First-principles data

InPd4Ca2Ge3 (No. 115) was studied in DFT-r2SCAN, where its width of the hyperbolic region equals 0.00 eV and its mean ε2 over 800–2500 nm (interband only, no Drude term) equals 41.
Within r2SCAN+rVV10, ZnKSb (No. 187) is found to have a formation energy per atom of -0.5 eV/atom.
Within r2SCAN+rVV10, C11H8N3NiS4 (No. 2) is found to have a m_e* of 22.00 m0.
Within DFT-r2SCAN, In2AgRh (No. 123) is found to have an electronic density of states at the Fermi level N(E_F) of 0.52 per eV per atom.
ThB12H12 (No. 9) was studied in DFT-r2SCAN, where its pressure derivative of the band gap equals -52.6 meV/GPa, its theoretical volumetric deformation potential of the energy gap equals 0.67 eV, its volume scaling exponent of the magnetic moment equals 0.41 and its bulk modulus B equals 12.8 GPa.
Within DFT-r2SCAN, Al2Co9Ta (No. 123) is found to have a main component V_zz of the EFG tensor at Ta of 2.46 ×10²¹ V/m², a Ta quadrupolar asymmetry parameter η_Q of 0.00, a Ta quadrupolar coupling magnitude of 188 MHz, a highest NQR transition frequency for Ta of 40.3 MHz, a main component V_zz of the EFG tensor at Al of -0.25 ×10²¹ V/m² and an Al quadrupolar asymmetry parameter η_Q of 0.00.
YPaSe4 (C2/m) was studied in r2SCAN+rVV10, where its m_e* equals 6.30 m0.
Within DFT-r2SCAN, SrPtAgAl5 (Imm2) is found to have an imaginary part of the dielectric constant due to interband transitions at 0.5 eV of 27, an imaginary part of the dielectric constant due to interband transitions at 0.75 eV of 32, an imaginary part of the dielectric constant due to interband transitions at 1 eV of 30, an imaginary part of the dielectric constant due to interband transitions at 1.25 eV of 29, an imaginary part of the dielectric constant due to interband transitions at 1.5 eV of 21 and an imaginary part of the dielectric constant due to interband transitions at 2 eV of 22.